First-principles data

| crystal | system | method | remark | ε(+3/+2) above the β-Ga2O3 valence band maximum [eV] |
|---|---|---|---|---|
| C on O's site near the interface of amorphous Al2O3 on β-Ga2O3(-201) | β-Ga2O3, 3.4 Å from interface 1 | HISS | one site in one model; a metastable level in HSE06; includes a wider rearrangement of the stack; an unsure charge correction; the same calculation in HSE06 missed its lab check | 3.35 |